| Formula | Symmetry | System | Theory | Remark | Result | experiment |
|---|---|---|---|---|---|---|
| BiCo₄Sc | F4̄3m | - | r2SCAN | - | theoretical bandgap energy 0.00 eV | - |
| RbS₃₂Sc₁₃Ti₆ | P1̄ | - | r2SCAN+rVV10 | - | Wulff shape elongation 1.03; degree of flatness of the equilibrium particle shape 3.15; Wulff area fraction of the main facet family 61 %; weighted surface energy of the Wulff shape 0.38 J/m²; formation energy at a particle size of 5 nm -1.830 eV per atom; sphericity of the Wulff shape 0.71 | - |
| BBa₃C₂₅F₅La | R3 | - | r2SCAN | - | magnetic moment 0.00 μB/atom | - |
| F₇NbXe | P2₁/c | - | a fit to the RPA's screening (on r2SCAN's bands) | - | range-separation parameter of the model dielectric function 1.30 Å⁻¹ | - |
| C₂NiTm | Amm2 | (111) surface, no spin | r2SCAN | - | γ_surf 1.60 J/m² | - |
| Ni2PtGa3 | Cmmm | (001) surface, no spin | PBEsol | - | γ_surf 1.44 J/m² | - |
| Ti4Au8N3 | P-3m1 | - | r2SCAN | - | bulk modulus B0 177 GPa | - |
| TiTaNbMo2Tc2 | Cmmm | - | r2SCAN | - | density 10.64 g/cm^3; energy relative to competing phases -10 meV atom⁻¹; cohesive energy of the solid 6.52 eV per atom; N(EF) 0.35 per eV per atom | - |
| ordered Mg₀.₇₅Zn₁.₂₅HfO₄ | P2 | (001) surface | r2SCAN | - | VBM depth below vacuum 5.82 eV | - |
| BeCu₁₁InMg₂Sn₅Te₂₀ | I4̄ | point defect Hᵢ | r2SCAN | - | H binding energy (one added atom) -0.98 eV; relaxation volume Ω_rel of an interstitial hydrogen atom 17.0 Å3; difference in total cell magnetic moment (with minus without one interstitial H atom) 0.00 μB | - |
| La3AsSe3 | R3c | (41-50) surface | r2SCAN | - | γ_surf 0.77 J/m² | - |
| silica (SiO₂) | R3̄m | gap: G0W0 | the Bethe-Salpeter equation (on r2SCAN's bands) | - | S1 exciton binding energy (BSE) 1.332 eV; first bright exciton energy above S1 907 meV; splitting between the lowest singlet and the first non-dark singlet 907 meV; total oscillator strength of the lowest bright exciton 0.26 per nm³; polarization-maximized oscillator strength of the lowest bright excitonic transition 0.4 per nm³; energy of the lowest singlet exciton relative to the lowest triplet 171.9 meV | SiO2 (α-quartz, P3121): exciton binding energy 0.6 eV (single crystal, approximate, absorption edge minus first exciton peak) |
| barium chloride fluoride (BaClF) | Pnma | - | TDDFT on the F centre (PBE0, in an embedded cluster) | - | mean F-center absorption energy (TDDFT) 2.87 eV; lowest F-center absorption energy (TDDFT) 2.75 eV; energy splitting ΔE of the F center's optical absorption band in TDDFT 0.34 eV | - |
| NbO₄Si | I4₁/amd | - | HSE06 | - | theoretical minimum direct band gap 2.58 eV | - |
| AcNaOTe | P4/nmm | - | r2SCAN+rVV10 | - | G-modulus 30 GPa; modulus of elasticity 75 GPa | - |
| WIr8Pb | I4/mmm | - | r2SCAN | - | V/N 16.5 Å3/atom | - |
| Ni2CuGa | I4/mmm | - | r2SCAN | - | magnetic moment 0.00 μB/atom | - |
| CoP₃Si₃ | Cm | - | r2SCAN | - | density 3.60 g/cm^3; energy relative to competing phases 10 meV atom⁻¹; cohesive energy of the solid 4.44 eV per atom | - |
| TiW2C2 | R-3m | - | r2SCAN | - | density 12.75 g/cm^3; energy relative to competing phases 37 meV atom⁻¹; cohesive energy of the solid 7.62 eV per atom; N(EF) 0.48 per eV per atom | - |
| GdO₄₈SbSn₂₂ | Cm | - | r2SCAN | the magnetic order is undecided | largest atom-resolved magnetic moment 6.82 μB | - |
| Mg₂S₄Sn | Pnma | - | r2SCAN+rVV10 | - | E_f -1.18 eV per atom | - |
| Cu₃O₁₂Ru₄ | Im3̄ | - | r2SCAN+U | - | G-modulus 109 GPa; modulus of elasticity 284 GPa | - |
| ordered Sr₀.₅Ca₀.₅S | P4/mmm | - | r2SCAN+rVV10 | - | E_f -2.46 eV per atom | - |
| Na2Co5O10 | C2/m | - | r2SCAN+U+rVV10 | - | magnetic moment 0.00 μB/atom | - |
| Tl2SrTe2 | R-3m | - | HSE06 | - | theoretical bandgap energy 1.49 eV | - |
| BeO₃Si | Ibam | - | HSE06 | - | theoretical bandgap energy 7.51 eV | - |
| AgSe₄TlZn₂ | I4̄2m | point defect V_Tl⁰, Tl-rich | r2SCAN | - | formation energy 2.85 eV | - |
| Zn2NiAl2F14 | P-3 | - | r2SCAN+rVV10 | - | V/N 12.3 Å3/atom | - |
| ordered Hf₀.₅Ti₀.₅O₂ | P2/c | (120) surface | r2SCAN+U | - | γ_surf 1.35 J/m² | - |
| CdBe3Se4 | P21 | (201) surface | r2SCAN+rVV10 | - | γ_surf 0.58 J/m² | - |
| NaCaGd3Bi2Te2O13 | C2/m | - | r2SCAN | the magnetic order is undecided | magnetic moment 0.32 μB/atom | - |
| CsSc2SnTe2 | P-3m1 | - | r2SCAN | - | magnetic moment 0.00 μB/atom | - |